Computed values

* NbSSe (space group P63mc), sheet, 2 layers: PBE+D3(BJ) cleavage energy 0.6 J m-2
* Cu2InAlO4 (space group P-3m1), (11-20) surface, 7.8 Å film: GGA-PBE electron affinity 4.3 eV
* NaCl-type ErP, Ge substitutional on P, 12.5% Ge doping: GGA-PBE (remark: doubtful: the cells may be in different spin or electronic states, so their differences needn't come from the stated change) N(E) within ~0.4 eV of E_F 1.830 states/eV per atom, spin polarisation of the electronic states near the Fermi level -73.12 %, total magnetization of the cell 21.95 Bohr magnetons, maximum local spin moment 2.735 Bohr magnetons
* stage-1 LiC6, B substitutional on C, 2.78% B doping: r2SCAN+D3(BJ) N(E) within ~0.4 eV of E_F 0.152 states/eV per atom
* PtRu5 (space group Pmmn, orthorhombic), Ni substitutional on Ru (next to 1 Pt and 11 Ru), 10% Ni doping: r²SCAN N(E) within ~0.4 eV of E_F 1.012 states/eV per atom
* PdSeS (space group P212121), (100) surface, 8.4 Å film: GGA-PBEsol average distance from each atom to its closest neighbor 2.264 Å, film thickness measured between the outermost atomic centers 6.774 Å, shortest interatomic distance 2.209 Å
* 2H epsilon-GaSe, 2D slab, thickness of 3 layers: LDA electron affinity 4.5 eV; vs experiment: GaSe (phase not stated): electron affinity = 3.35 eV
* Y2PN (space group P4/mmm, tetragonal): LDA θ_D from elastic constants 515.2 K
* zinc-blende GaSb (space group F-43m), Si substituting for Sb, 1 in 16: GGA-PBEsol lattice parameter along the a axis 6.076 Å, mean dopant–neighbour distance over the 4 closest atoms 2.427 Å, lattice volume change on a per-atom basis -1.716 %
* Bi3SbTeSe5, 2D slab: GGA-PBEsol electron affinity 5.0 eV
* HgZn4Te5 (space group R3m): MACE-MPA-0+D3(BJ) (machine-learned potential) elastic modulus C44 15.51 GPa
* CaF2-type NiSi2, (111) face, 12.4 Å thick layer: LDA N(E) within ~0.2 eV of E_F 0.311 states/eV per atom